Computed values

Q: What does PBEsol ΔSCF on r²SCAN+rVV10 geometries give for a C atom (in C8H13HfO; bonded to 3 H and Hf) of the adsorbed product of the step O-H* + Hf(MeCp)2Me(OMe) → O-Hf(MeCp)Me(OMe)* + MeCpH on α-cristobalite SiO2(101) surface with 4.9 single silanol groups per nm² (θ = 0.61 nm⁻²) (remark: its lab check passed, but had no case like this; the product may have lower forms)?
A: The core-level C 1s binding energy (from the vacuum level of the adsorbate-free surface, calibrated to one measured line) is 288.69 eV.